Calculated properties

compound	symmetry	system	method	result
BaPdS2	Cmcm	(110) surface, 17.0 Å film	r2SCAN	valence band maximum below the vacuum level 3.45 eV
Al1 In1 La4 O1	I4mm	-	HSE06	electronic density of states near the Fermi level (within about 0.4 eV) 0.509 states/eV per atom; G<sub>H</sub> 27.80 GPa; E<sub>VRH</sub> 71.17 GPa; max. Γ phonon freq. (computed cell) 328.5 1/cm; E<sub>mix</sub> (ref. La<sub>4</sub>Al<sub>2</sub>O and La<sub>4</sub>In<sub>2</sub>O, both I4/mmm) -6.821 meV/atom; Hill-averaged Poisson ratio 0.280